First-principles data

| crystal | symmetry | system | method | magnetization M [μB/atom] | experiment |
|---|---|---|---|---|---|
| L12 MnNi3 | Pm-3m | -1% [110] uniaxial strain | rVV10+SOC | 1.17 | unstrained MnNi3 (Cu3Au type (L1_2), Pm-3m): saturation moment per atom 1.02 μB |